DFT results

Formula; Space group; Case; Theory; Remark; eQV_zz/h at the ¹⁷O nucleus [MHz]; Voronoi atomic spin population ρ [electrons]
β-Ga2O3; C2/m; C on O's site next to S on O's site, charge +1, spin 1/2, on the O site with 3 Ga at a mean 1.91 Å and the O site with 3 Ga at a mean 1.91 Å, about C1 symmetry, nucleus: O with 3 Ga at 1.84 to 1.92 Å, 2.9 Å from the atom with the most spin; r2SCAN on HSE06 geometries; this charge is never the stable one; 6.43; 0.031
baddeleyite-type hafnium(IV) oxide; -; oxygen–tin defect pair (O(i)–Sn(Hf)), charge +1, spin 1/2, about C1 symmetry, nucleus: O with 1 O at 1.37 Å, 2 Hf at 2.16 to 2.26 Å and 1 Sn at 2.40 Å, 1.37 Å from the atom with the most spin; r2SCAN on HSE06 geometries; -; -15.3; 0.152
θ-aluminum(III) oxide; C2/m; vacancy–gallium defect pair (V(Al)–Ga(Al)), charge -2, spin 1/2, on the Al site with 4 O at a mean 1.77 Å and the Al site with 4 O at a mean 1.77 Å, about C1 symmetry, nucleus: O with 4 Al at 1.80 to 2.04 Å, 2.6 Å from the atom with the most spin; r2SCAN on HSE06 geometries; -; -0.88; 0.037
ordered Hf0.5Zr0.5O2; Pc; nitrogen–lanthanum defect pair (N(O)–La(Zr)), polar orthorhombic phase, Hf and Zr in alternate (001) planes, charge +1, spin 1/2, on the O site with 2 Hf and 2 Zr at a mean 2.19 Å, about C1 symmetry, nucleus: O with 2 Hf at 2.15 to 2.36 Å and 2 Zr at 2.20 to 2.36 Å, 2.54 Å from the atom with the most spin; r2SCAN on HSE06 geometries; -; -0.56; 0.046